Simulation summary

We ran BEEF-vdW on half-Heusler TiRhSb and found that its wavenumber of the lowest-lying optical phonon at the Brillouin zone centre (negative if imaginary) is 195.5 cm^-1.

We ran DFT-PBEsol on CaPtAl4 (Cmcm) and found that its wavenumber of the lowest-lying optical phonon at the Brillouin zone centre (negative if imaginary) is 93.42 cm^-1.

When Na3Tl2Br5 (C2/m, No. 12) is calculated with PET-MAD-S 1.6 (machine-learned potential), the wavenumber of the lowest-lying optical phonon at the Brillouin zone centre (negative if imaginary) is 26.50 cm^-1.

We ran DFT-PBEsol on KNaGe2As2 (P3m1, No. 156) and found that its wavenumber of the lowest-lying optical phonon at the Brillouin zone centre (negative if imaginary) is 42.61 cm^-1.

When Ca2NiCuSn4 (Amm2, No. 38) is calculated with DFT-PBEsol, the wavenumber of the lowest-lying optical phonon at the Brillouin zone centre (negative if imaginary) is 26.19 cm^-1.

When Sc6Te2Se (C2/m, No. 12) is calculated with PET-MAD-S 1.6 (machine-learned potential), the wavenumber of the lowest-lying optical phonon at the Brillouin zone centre (negative if imaginary) is 68.80 cm^-1.

We ran PET-OMat-S (machine-learned potential) on SrFe2NAs (Cmcm) and found that its wavenumber of the lowest-lying optical phonon at the Brillouin zone centre (negative if imaginary) is 117.2 cm^-1.

We ran PET-MAD-S 1.6 (machine-learned potential) on Ru4Pt3 (I4/mmm, No. 139) and found that its wavenumber of the lowest-lying optical phonon at the Brillouin zone centre (negative if imaginary) is 58.88 cm^-1.